Computed values

Task: estimate the r2SCAN molecular dynamics result for the recoil ejection of Si from the surface of α-cristobalite SiO2(101) slab with 4.9 Si–H units per nm² (kick along the outward normal to the Si atom, which has 4 Si-O bonds to the surface and lies 2.36 Å below the highest atom, 1.63 nm² cell at 0 K, one trajectory after a recoil of 30.41 eV, the departing fragment being the kicked atoms with any ligands that hung on them, less any that have broken away).
Answer: spin moment integrated in the departing fragment's atomic spheres at 3.82 fs 0.00 μB, spin moment integrated in the departing fragment's atomic spheres at 8.07 fs 0.18 μB, spin moment integrated in the departing fragment's atomic spheres at 11.82 fs 0.29 μB, spin moment integrated in the departing fragment's atomic spheres at 16.7 fs 0.08 μB, spin moment integrated in the departing fragment's atomic spheres at 22.28 fs 0.02 μB and spin moment integrated in the departing fragment's atomic spheres at 28.88 fs 0.05 μB

Task: estimate the r2SCAN molecular dynamics result for the recoil ejection of HfF from the surface of amorphous HfO2 with 6.7 OH per nm², then with OH replaced by F at 6.7 per nm² (kick along the outward normal to the group HfF as a whole with ligands that it shared with its neighbours, which has 4 Hf-O, 2 Hf-F and 1 F-Hf bonds to the surface and whose Hf lies 3.49 Å below the highest atom, 1.19 nm² cell at 0 K, one trajectory after a recoil of 25.7 eV, the departing fragment being the kicked atoms with any ligands that hung on them, less any that have broken away) (remark: a learned potential made the glass).
Answer: spin moment integrated in the departing fragment's atomic spheres at 98.5 fs 0.00 μB, spin moment integrated in the departing fragment's atomic spheres at 118.93 fs 0.00 μB, spin moment integrated in the departing fragment's atomic spheres at 139.96 fs 0.00 μB, spin moment integrated in the departing fragment's atomic spheres at 161.51 fs 0.00 μB, spin moment integrated in the departing fragment's atomic spheres at 185.34 fs 0.00 μB and spin moment integrated in the departing fragment's atomic spheres at 208.08 fs 0.00 μB